Calculated properties

With DFT-PBEsol, we obtain for LaPdPt₄ (P-6m2) a basal-plane ρλ of 15.14 10⁻¹⁶ Ω m², a ρ × λ parallel to the c axis of 8.207 10⁻¹⁶ Ω m², a νH of 0.318, a polycrystalline longitudinal sound velocity of 4.399 km/s, a polycrystalline shear wave velocity of 2.272 km/s and an elastic Debye temperature θD of 288.0 K.
Calculations on SiZn₂Zr (P4/mmm) with r2SCAN+D3(BJ)-ATM yield a basal-plane ρλ of 13.02 10⁻¹⁶ Ω m² and a ρ × λ parallel to the c axis of 17.03 10⁻¹⁶ Ω m².
With DFT-PBEsol, we obtain for CaCuGe₂Pt (I-4m2) a basal-plane ρλ of 11.81 10⁻¹⁶ Ω m², a ρ × λ parallel to the c axis of 11.15 10⁻¹⁶ Ω m², a νH of 0.363, a polycrystalline longitudinal sound velocity of 4.087 km/s, a polycrystalline shear wave velocity of 1.893 km/s and an elastic Debye temperature θD of 242.9 K.
Calculations on AgZr₃ (I4/mmm) (on the lattice of MgZr3) with DFT (r2SCAN) yield a basal-plane ρλ of 12.20 10⁻¹⁶ Ω m² and a ρ × λ parallel to the c axis of 14.85 10⁻¹⁶ Ω m².